First-principles data

Calculations on intermetallic TiMo(0 1 0) surface (space group Cmmm) (7.0 Å thick) with GGA-PBE yield a surface energy γ of 2.19 J m-2.
With r²SCAN, we obtain for Sb(Ge) in Ba2ZnGe2O7 (space group P-42_1m) (sublattice concentration 1/4) a lattice parameter a of 8.387 Å, a c-axis length of 5.651 Å, an average distance from the dopant site to its 4 nearest neighbors of 1.972 Å and a lattice volume change on a per-atom basis of 1.728 %.
Calculations on intermetallic RhCo2Ni2 (space group Immm) with MACE-MPA-0 (machine-learned potential) yield a K0 of 208 GPa.
Calculations on GaScAl2B2N6 (space group Cm) with PET-OMAD-S (machine-learned potential) yield a cell volume per atom of 10.3 A^3/atom.
With GGA-PBEsol, we obtain for ordered Ge0.5Si0.5O2 (space group P2_1) a cell volume per atom of 14.6 A^3/atom.
Calculations on Ta2W2Ge3Si5 (space group Pm) with WC yield a N(E) within ~0.4 eV of EF of 0.259 states/eV per atom.
Calculations on neutral V(N) (site 8 of 8) in GeSi2N4 (space group Pm) (28-atom simulation cell, with respect to the elemental phases) with GGA-PBEsol (remark: doubtful: it includes the strain energy of another functional's geometry) yield a formation enthalpy of 3.18 eV.
With PBE+D3(BJ), we obtain for a neutral Se vacancy (next to 3 W) in WMoSe4 (space group P-6m2) (under +0.75% of biaxial strain in the (0001) plane, 24-atom cell, from the pure elements) a formation enthalpy of 3.34 eV.
Calculations on Cd(Ga) in gallium aluminum nitride GaAl2N3 (space group P3m1) (sublattice concentration 1/4) with GGA-PBEsol yield a substitutional energy of 3.99 eV.
With PET-OMat-S (machine-learned potential), we obtain for a neutral N interstitial in InAlN2 (space group P3m1) (36-atom cell, from the pure elements) a formation enthalpy of 2.79 eV.
With HSE06@PBE, we obtain for a (0 0 1) slab of AgP2 (silver diphosphide) (space group P2_1/c) (14.2 Å thick) (remark: doubtful: the step to a band edge, which was taken from another method's bands, may not hold here) a valence band maximum below the vacuum level of 5.47 eV.
Calculations on intermetallic TiTaRu2(1 1 0) surface (space group P4/mmm) (6.5 Å thick) with r2SCAN+rVV10 yield a N(E) within ~0.2 eV of EF of 0.743 states/eV per atom.